DFT results

## YW2Fe10 (space group Immm)
r2SCAN + SOC results
Y orbital moment for magnetization along the c axis: -0.016 μB
W orbital moment for magnetization along the c axis: 0.040 μB
m_orb(Y) for M ∥ a: -0.016 μB
m_orb(W) for M ∥ a: 0.048 μB

## CrCo₅Al₆ (space group Cmmm)
r2SCAN + SOC results
Cr orbital moment for magnetization along the c axis: 0.001 μB
m_orb(Cr) for M ∥ a: 0.004 μB

## Fe₃Al (space group R-3m)
r2SCAN + SOC results
Fe orbital moment for magnetization along the c axis: 0.056 μB
Al orbital moment for magnetization along the c axis: -0.003 μB
m_orb(Fe) for M ∥ a: 0.053 μB
m_orb(Al) for M ∥ a: -0.001 μB

## MnInMoF₆ (space group P-31c)
r2SCAN + SOC results
Mn orbital moment for magnetization along the c axis: 0.002 μB
orbital moment μL of Mn with magnetisation parallel to [1 −1 0]: 0.002 μB

## Ta₄FeGa (space group P4/mcc)
r2SCAN + SOC results
m_orb(Ta) for M ∥ a: 0.011 μB

## MnPd₅Zn₄ (space group P4/mmm)
r2SCAN + SOC results
Mn orbital moment for magnetization along the c axis: 0.012 μB
m_orb(Mn) for M ∥ a: 0.013 μB

## W₂FeB₂ (space group Immm)
r2SCAN + SOC results
orbital magnetic moment of tungsten with spins along [0 −0.06 1]: -0.007 μB
orbital magnetic moment of iron with spins along [0 −0.06 1]: 0.101 μB

## L21 Rh₂FeSn
r2SCAN + SOC results
orbital moment μL of Rh with magnetisation parallel to [1 1 −1]: 0.033 μB
orbital moment μL of Fe with magnetisation parallel to [1 1 −1]: 0.057 μB
orbital moment μL of Rh with magnetisation parallel to [1 −1 0]: 0.025 μB
orbital moment μL of Fe with magnetisation parallel to [1 −1 0]: 0.048 μB

## Cr(PO₄)F (space group C2/c)
r2SCAN + SOC results
orbital magnetic moment of chromium with spins along [1 0 0.19]: -0.034 μB

## MnNi₃ (space group Pmmm)
r2SCAN + SOC results
m_orb(Mn) for M ∥ a: 0.016 μB
orbital magnetic moment of manganese with spins along the b axis: 0.013 μB

## CrV3S6 (space group P6322)
r2SCAN + SOC results
Cr orbital moment for magnetization along the c axis: -0.015 μB
m_orb(Cr) for M ∥ a: -0.012 μB

## Zr2CoIr (space group Amm2)
r2SCAN + SOC results
orbital magnetic moment of cobalt with spins along the b axis: 0.066 μB
orbital magnetic moment of iridium with spins along the b axis: 0.008 μB

## LaMn₂Al₃ (space group P6/mmm)
r2SCAN + SOC results
La orbital moment for magnetization along the c axis: 0.010 μB
Mn orbital moment for magnetization along the c axis: 0.000 μB
m_orb(La) for M ∥ a: -0.002 μB
m_orb(Mn) for M ∥ a: 0.010 μB

## La2Co2Cu (space group Immm)
r2SCAN + SOC results
m_orb(La) for M ∥ a: 0.004 μB
La orbital moment for magnetization along the c axis: -0.007 μB
Co orbital moment for magnetization along the c axis: 0.076 μB

## Pt2CrS6 (space group C2/m)
r2SCAN + SOC results
orbital magnetic moment of chromium with spins along [1 0 0.21]: -0.031 μB
orbital magnetic moment of chromium with spins along [0.23 0 1]: -0.018 μB

## VRh₂Pt₈ (space group C2/m)
r2SCAN + SOC results
orbital magnetic moment of vanadium with spins along [0.45 0 1]: 0.069 μB
orbital magnetic moment of rhodium with spins along [0.45 0 1]: 0.024 μB
orbital magnetic moment of vanadium with spins along [−0.43 0 1]: 0.073 μB
orbital magnetic moment of rhodium with spins along [−0.43 0 1]: 0.020 μB